Simulation summary

wurtzite GaN (P63mc), Pt on Ga's site, charge -1, 2 unpaired electrons, no free-carrier scattering, 1e20 defects/cm³, averaged over directions by HSE06 (partly with r2SCAN force constants) + T-matrix and Boltzmann transport (remark: the same calculation in r2SCAN missed its lab check on dopants that give free carriers; leaves out scattering by the defect's spin or reorientation) -> lattice thermal conductivity at 300 K (with only the defect's mass change) 111 W/(m K)
reaction Ru(cymene)(chd)* → Ru(cyclo[C(C(CH3)2)CHCHC(CH3)CHCH])(chd)* + H* on Ru(10-11), chd: 1,3-cyclohexadiene, cymene: p-cymene by optB88-vdW//rev-vdW-DF2 (remark: this method puts whole depositions too far uphill; an adsorbate's ring lies on the surface, and has nearly left its metal) -> reaction energy (each species adsorbed separately) -3.42 eV
non-polar orthorhombic (Pbcn) ZrO2 with S on 3.12% of the anion sites, stress-free, Zr32O62S2 cell by r2SCAN+rVV10 -> effective coordination number of Zr 5.6, mean bond length of Zr 2.104 Å, effective coordination number of O 2.9, mean bond length of O 2.102 Å, effective coordination number of S 3.9, mean bond length of S 2.537 Å
AlInSSe$_{2}$ in a single α-In$_{2}$Se$_{3}$-type layer with bottom-up stacking Se, Al, S, In, Se, reference: polar form with bottom tetrahedral metal, AbCaB configuration with both cations octahedral and the middle anion centred, at the polar form's lattice constant by DFT-LDA (remark: not checked against measurements) -> energy relative to the polar form 343.97 meV per 5-atom cell
4H-SiC (#186), substitutional fluorine on the carbon site next to substitutional aluminum on the silicon site, 4H polytype, charge 0, on the C site with 4 Si at 1.89 Å and the Si site with 4 C at 1.89 to 1.90 Å, atom: C with 3 Si at 1.85 to 1.86 Å and 1 Al at 1.93 Å, 1.9 Å from the defect by PBEsol ΔSCF on r2SCAN geometries (remark: such values missed their lab check) -> core-level C 1s binding-energy shift (relative to the same site in the perfect crystal) -0.58 eV, core-level C 1s binding-energy shift (relative to the mean over C's sites in the perfect crystal) -0.56 eV
MoCp(CO)2(NO) adsorbed on Mo(321) precovered with 10.8 O per nm², A = 1.67 nm² by RPBE//rev-vdW-DF2 (remark: the same calculation in rev-vdW-DF2 missed its lab check on clean surfaces; it may split as it lands) -> change in adsorption energy from the clean surface (positive if weaker) 3.28 eV
In-site-doped InSb (F-43m) with 4.5×10²⁰ Cd atoms per cm³ (3.12% of that sublattice), non-SOC calculation, ordered array of charge-neutral dopants, undoped r2SCAN+rVV10 cell parameters by HSE06 on r2SCAN geometries (remark: this method missed its lab check) -> rise of the absorption edge (undoped host with as many holes in rigid bands) 0.402 eV, optical effective mass (undoped host with as many holes in rigid bands) 0.370 m_e, unscreened plasma energy (undoped host with as many holes in rigid bands) 1.30 eV
SiF$_{4}$* dissociation to SiF$_{3}$* + F* at the (100) surface of iridium by RPBE//rev-vdW-DF2 (remark: not checked against measurements) -> reaction energy (each species adsorbed separately) 0.52 eV
sapphire (Al$_{2}$O$_{3}$), rhodium at an interstitial site, ground-state configuration in each charge state by DD-r2SCAN (remark: not checked against measurements) -> relaxation volume (charge +1, Fermi level at the valence band top) 16.5 Å³, relaxation volume (charge +1, Fermi level at the conduction band bottom) 24.5 Å³
ZrSiO4 (I41/amd), F on O's site, charge 0, spin 1/2, about Cs symmetry, nucleus: Zr with 7 O at 2.06 to 2.28 Å and 1 F at 2.28 Å, 3.91 Å from the atom with the most spin by DD-PBE0 on HSE06 geometries (remark: not checked against measurements; this charge is never the stable one) -> quadrupole coupling eQVzz/h of ⁹¹Zr -36.3 MHz
C (Fd-3m), O on C's site, net spin 1 μB at charge +1 and 0 μB at charge 0 by HISS (remark: the spin is unsure; may be a broken-symmetry spin state; such values missed their lab check) -> emission width at 0 K (hole capture at charge 0) 0.35 eV
Cu (#225), ordered alloy with Os substituting for 1 of 16 Cu atoms, neutral Cu$_{15}$Os cell of space group Im-3m, uniaxial tension along [110], other stress components relaxed by r²SCAN (remark: run without spin, though a magnetic state lies lower at the highest stress) -> distance between the Cu-Cu neighbours that the load stretches most (at 7.5% tensile strain) 2.766 Å, distance between the Cu-Cu neighbours that the load stretches most (at 10% tensile strain) 2.846 Å
CoSi$_{2}$ (#225), one F atom captured by the Co monovacancy, F adjacent to 2 Si by r²SCAN -> Bader charge of F -0.98 e, Bader volume of F 10.5 Å³
substitutional chlorine impurity (Cl_O) in amorphous InGaZnO$_{4}$, charge +1, as a chloride ion, with Cl bonded to In at 2.55 Å, In at 2.57 Å, In at 2.72 Å by r²SCAN (remark: a learned potential made the glass) -> highest harmonic wavenumber of the defect's atoms, with the host held 268 cm-1, Bader charge of that Cl -0.64 e
α-SiO$_{2}$(0001) (quartz) with 9.7 geminal Si–OH groups per nm², surface O atom (bonded to Si, and to Si of the adsorbate; accepting an H bond from O; 0.1 Å above the adsorbate-free surface's top heavy atom) beside the adsorbed product of the step O-H* + SiH3(NiPr2) → O-SiH3* + HNiPr2, 0.70 nm⁻² coverage by r2SCAN on r2SCAN+rVV10 geometries (remark: the product may have lower forms) -> Bader charge of O (ground state) -1.63 e, Bader charge of O (with the core hole, counting its charge) -0.92 e
F/Si(100)-(2×1) (1 ML, one F per dimer atom), surface F atom (bonded to Si, and to Hf of the adsorbate; 0.1 Å above the adsorbate-free surface's top heavy atom) beside intact adsorbed HfCp(NMe2)3, 0.85 nm⁻² coverage by PBEsol ΔSCF on r2SCAN+rVV10 geometries (remark: its lab check passed, but had no case like this; partly dissociated, with a bond stretched by over 18%; at best metastable, as a reacted form is lower) -> core-level F 1s binding energy (from the vacuum level of the adsorbate-free surface, calibrated to one measured line) 690.70 eV
zincblende GaP (#216), substitutional ruthenium on the gallium site, charge -1, spin 1, about C3v symmetry, nucleus: P with 1 Ru at 2.27 Å and 3 Ga at 2.36 to 2.37 Å, 2.27 Å from the atom with the most spin by r2SCAN on HSE06 geometries (remark: the ground state is unsure; the isotropic part lacks core polarization) -> isotropic ³¹P hyperfine coupling a -32.2 MHz, axial ³¹P hyperfine coupling b (A∥ = a + 2b) -3.47 MHz
free-standing (-111) slab of monoclinic (P21/c) Hf$_{0.5}$Zr$_{0.5}$O$_{2}$ with 6 cation layers, Hf and Zr alternating by plane, bare surfaces, substitutional Sm on Hf (2) and O vacancies (1) per 44 Å² cell, dopants in the middle of the film by r2SCAN+rVV10 (remark: not checked against measurements) -> solution energy (taking up bixbyite Sm2O3 and giving off monoclinic HfO2) 0.788 eV per Sm, magnitude of the change on doping in the vacuum-level step 0.54 eV
product complex of the gas-phase abstraction Pt(MeCp)(CH3)3 + F → Pt(MeCp)(CH2)(CH3)2 + HF, spin doublet by ωB97M-V//ωB97X-D3(BJ) (remark: not checked against measurements) -> enthalpy at 298 K relative to the separated reactants -177.5 kJ/mol
MgZn$_{7}$Se$_{8}$ (#216), iron at an interstitial site, alloy with an ordered atomic arrangement by DD-RSH-CAM (remark: a lower state may be missing; a further charge may be stable; this method missed its lab check) -> highest stable charge 2 e, lowest stable charge 0.00 e
amorphous In$_{2}$O$_{3}$ (a-In$_{2}$O$_{3}$), O atom (bonded to 3 In; 3.29 Å from the defect) at interstitial H (charge -1; as H on metal; nearest metals In at 1.9 Å, In at 2.0 Å, In at 2.8 Å, In at 3.3 Å and In at 3.6 Å) by LAK on r2SCAN geometries (remark: such values missed their lab check; a learned potential made the glass; usually not the lowest form at this charge) -> quadrupole coupling C_Q of ¹⁷O 5.02 MHz
SiH$_{2}$I$_{2}$* → SiH$_{2}$I* + I* step on a CoSi(100) slab with Co/Si termination and 2.6 acac per nm² already adsorbed, 1.56 nm² cell, acac: acetylacetonate by harmonic transition-state theory on optB88-vdW//rev-vdW-DF2 (remark: the same calculation in rev-vdW-DF2 missed its lab check on clean surfaces' barriers) -> log10 of the reaction probability per collision from the gas (300 °C, if the layer doesn't block it) 0.0
intermediate of the gas-phase reaction CoCp(CO)2 + Si(OH)(OSiH3)3 → Co(OH)(CO)2 + Si(OSiH3)3(cyclo[CHCHCHCHCH]), singlet, with both the old and the new bonds, off the path; second reactant: a molecular model of a lone silanol; surface modeled: silica by PW6B95-D3(BJ)//ωB97X-D3(BJ) (remark: not checked against measurements) -> enthalpy at 298 K relative to the separated reactants 185.7 kJ/mol
gas-phase silylation Co(Me-amd)2 + SiH4 → Co(Me-amd)(SiH3) + HMe-amd, HMe-amd: N,N'-dimethylacetamidine, Me-amd: N,N'-dimethylacetamidinate by PW6B95-D3(BJ)//ωB97X-D3(BJ) (remark: not checked against measurements) -> reaction enthalpy at 298 K 114.7 kJ/mol